DFT results

Crystal	Case	Theory	Remark	Energy of the transition state less that on the clean surface, both relative to the gas [eV]
the reaction Ru(dmbd)(CO)3* → Ru(CO)3* + dmbd* on Ru(0001) precovered with 0.6 dmbd per nm²	1.59 nm² cell, dmbd: 2,3-dimethylbutadiene	RPBE//rev-vdW-DF2	the clean surface's value is doubtful; DFT didn't follow the whole path	0.20
reaction Cu(acac)2* → Cu(CH3C(O)CHC(CH2)O)(acac)* + H* on Al-terminated θ-CuAl2(001) precovered with 3.8 CH3 per nm²	1.83 nm² cell, acac: acetylacetonate	optB88-vdW//rev-vdW-DF2	the same calculation in rev-vdW-DF2 missed its lab check on clean surfaces' barriers; the surface itself rearranges; the search may have missed a lower arrangement of the layer; the clean surface's value is doubtful	-0.08
the reaction Rh(cod)(Cp)* → Rh(cyclo[CCHCHCHCH])(cod)* + H* on Rh(111) precovered with 3.8 NH per nm²	1.57 nm² cell, cod: 1,5-cyclooctadiene	rev-vdW-DF2	this method missed its lab check on clean surfaces' barriers; it binds differently on the clean surface	0.30
reaction Ir(acac)3* → Ir(acac)2* + acac* on Ir(111) precovered with 1.2 acac per nm²	1.61 nm² cell, acac: acetylacetonate	rev-vdW-DF2	this method missed its lab check on clean surfaces' barriers; the barrier may be far too high, as the path may not begin at the reactant's lowest pose; the clean surface was searched harder than the layer; DFT didn't follow the whole path; the clean surface's value is doubtful	0.46
Mo(C<sub>6</sub>H<sub>6</sub>)(CO)* → Mo(C<sub>6</sub>H<sub>6</sub>)* + CO* on Mo(110) precovered with 8.0 O atoms/nm²	1.12 nm² cell	rev-vdW-DF2	this method missed its lab check on clean surfaces' barriers; the barrier may be too high, as the path starts above the reactants' lowest state; the layer rearranges into a higher form than its reference, and a lower one may exist; the clean surface was searched harder than the layer; it binds differently on the clean surface	1.82
H<sub>2</sub>O(ad) → OH(ad) + H(ad) on Al/Ni-terminated NiAl(110) precovered with 10.7 × 10¹⁴ O atoms/cm²	0.94 nm² cell	RPBE//rev-vdW-DF2	the barrier may be too high, as the path starts above the reactants' lowest state; the surface itself rearranges	-0.03
reaction AlH3(N(CH3)3)* → AlH3* + N(CH3)3* on Al/Sc-terminated Al3Sc(111) precovered with 10.3 Sc per nm²	1.16 nm² cell	rev-vdW-DF2	this method missed its lab check on clean surfaces' barriers; the clean surface's value is doubtful; further bonds break past the saddle	-1.32
reaction Co(iPr-dad)2* → Co(CH3CH(CH3)NCHCNCH(CH3)CH3)(iPr-dad)* + H* on Co/Si-terminated CoSi(100) precovered with 20.5 Co per nm²	1.56 nm² cell, iPr-dad: 1,4-diisopropyl-1,4-diazabutadiene	rev-vdW-DF2	this method missed its lab check on clean surfaces' barriers; a structure isn't fully relaxed; it binds differently on the clean surface	-1.91
decomposition of adsorbed SiH<sub>4</sub> to adsorbed SiH<sub>3</sub> and adsorbed H on silicon-terminated tetragonal MoSi<sub>2</sub>(112) with 16.9 extra silicon atoms preadsorbed per square nanometer	1.24 nm² cell	RPBE//rev-vdW-DF2	the layer has a lower arrangement that the search missed; the surface itself rearranges; counts from the reactant's rearranged layer; it binds differently on the clean surface	-0.07